First-principles data

BaCoF4 (Cmc21), -0.5% biaxial strain in the (001) plane by MACE-MPA-0 (machine-learned potential) → strain energy per atom 0.172 meV/atom, mean in-plane stress (negative in compression) -0.344 GPa
Ge3Si3N8 (R-3m) by PET-MAD-S 1.6 (machine-learned potential) → volume 9 Å³ per atom
BaAg₂V₂O₇ (I4/mmm, no. 139) by PBE+U → largest local spin magnetic moment μ_spin 0.000 Bohr magnetons
Na₃BrI₂ (P3̄m1, no. 164), (0001) plane strained biaxially by +3%, remaining dimensions unchanged by PBE → total (electronic + ionic) dielectric constant 10